First-principles data

Crystal & Symmetry & System & Functional & Remark & Result & observed \\
\hline
TbBi & Fm-3m & electrons & r²SCAN + SOC & The undoped crystal's own electrons and holes change the coefficient by 10 μV/K or more up to 10²¹ per cm³ at 300 K, up to 10²¹ at 600 K and up to 10²¹ at 900 K, and the second set's often at heavier doping and lower temperature too. Those values hang on the overlap, and on giving electrons and holes the same relaxation time. r2SCAN can close a real gap. In the DFT code and without spin-orbit coupling, HSE06 gives these bands no gap & Seebeck coefficient S at T = 300 K and doping concentration 1e+18 cm⁻³ -7 μV K⁻¹; Seebeck coefficient S at T = 300 K and doping concentration 1e+19 cm⁻³ -7 μV K⁻¹; Seebeck coefficient S at T = 300 K and doping concentration 1e+20 cm⁻³ -7 μV K⁻¹; Seebeck coefficient S at T = 300 K and doping concentration 1e+21 cm⁻³ -9 μV K⁻¹ & - \\
calcium hafnium tungsten oxide CaHfWO$_{6}$ & P$\bar{3}$1c & - & r²SCAN & - & root-mean-square displacement of oxygen along the c axis at 298 K 0.090 Å; 298 K rms displacement ⟨u_⊥c²⟩^(1/2) of oxygen atoms 0.087 Å & - \\
GeSe2 & Fdd2 & - & r²SCAN+rVV10 and r²SCAN & signs depend on the cell's orientation & piezoelectric strain constant d15 4.5 pC/N; piezoelectric strain constant d24 6.3 pC/N; piezoelectric strain constant d31 4.1 pC/N; piezoelectric strain constant d32 -1.9 pC/N; piezoelectric strain constant d33 0.4 pC/N & - \\
strontium hafnate & Pnma & - & r²SCAN & - & mean coefficient of linear thermal expansion at 100 K 4.3 ppm/°C; mean coefficient of linear thermal expansion at 200 K 6.7 ppm/°C; mean coefficient of linear thermal expansion at 300 K 7.9 ppm/°C; mean coefficient of linear thermal expansion at 400 K 8.4 ppm/°C; mean coefficient of linear thermal expansion at 500 K 8.8 ppm/°C; mean coefficient of linear thermal expansion at 700 K 9.1 ppm/°C & linear thermal expansion coefficient = 11.3 10⁻⁶/K (mean coefficient, undoped, dilatometry and HT-XRD) \\